DFT results

| Formula | Symmetry | Functional | Shear modulus [GPa] | Young's modulus [GPa] |
|---|---|---|---|---|
| oP10-CrB4 | - | r²SCAN | 281 | 632 |
| Zr9S2 | P21/c, #14 | r²SCAN | 39 | 105 |